At the r2SCAN level, Co2ScH in C2/m shows a K0 of 135 GPa. At the r2SCAN level, ZnNi3As2 in P6/mmm shows a K0 of 140 GPa. According to r2SCAN, InCu4Y in F-43m has a K0 of 112 GPa. At the r2SCAN level, MoB4 (molybdenum tetraboride) in P6_3/mmc shows a K0 of 289 GPa.